Calculated properties

Formula  Symmetry  System  measured  Functional  Result
orthorhombic MgFeF₄  Cmmm  (100) surface, 13.4 Å slab  -  DFT-PBEsol  workfunction 5.52 eV
wurtzite AgBr  -  (112̄0) surface, 17.4 Å slab  AgBr (Fm-3m): electron affinity = 3.5 eV (approximate value)  DFT-r2SCAN  electron affinity χ 4.56 eV